BaSrTi2O6 (Pmma), 2 + 2 superlattice; PBEsol; volume: 12.1 Å³/atom
Bi2 S3, 2D form, double layer, interlayer rotation 180°, S–S eclipsed across the interface; revPBE+D3(BJ); electron affinity: 5.14 eV
Ge1 Sb2 Te4, 2D form, 180°-twisted bilayer with Te directly above non-interfacial Te; rev-vdW-DF2; lattice constant a: 4.245 Å; mean distance to the nearest neighbour: 2.984 Å; height between the outermost atoms: 25.21 Å; spacing of the two layers' centres: 14.10 Å
C1 N3 Zr4 (C2/m); r²SCAN; formation energy: -1.80 eV/atom